crystal	system	method	remark	result
initially adsorbate-free W(110) slab with H added at an areal density of 21.2 nm⁻²	recoil ejection of WH from the surface, WH kicked as a unit along the outward surface normal, shared ligands included, bound by 10 W-W, 3 W-H and 1 H-W bonds, W 1.21 Å below the topmost atom, 0.85 nm² supercell, T = 0 K, one 10.95 eV recoil trajectory	r2SCAN molecular dynamics	-	increase in potential energy at t = 16.19 fs 1.32 eV; increase in potential energy at t = 33.79 fs 3.09 eV; increase in potential energy at t = 51.39 fs 4.50 eV; increase in potential energy at t = 73.39 fs 6.10 eV; increase in potential energy at t = 97.59 fs 7.76 eV; increase in potential energy at t = 134.99 fs 9.55 eV
pristine Mo(110)	one impact of a neutral 5 eV F atom, target at 0 K, bombarded at normal incidence, line of incidence 0.87 Å from Mo in the surface plane and 0.84 Å from Mo 2.1 Å beneath it, depth zero at the highest host atom, negative on the vacuum side	r2SCAN molecular dynamics	one trajectory, not a mean	increase in potential energy at t = 1 fs -2.47 eV; increase in potential energy at t = 8 fs -3.86 eV; increase in potential energy at t = 14.5 fs -4.34 eV; increase in potential energy at t = 21 fs 1.71 eV; increase in potential energy at t = 23.7 fs -0.04 eV; increase in potential energy at t = 32.1 fs -4.44 eV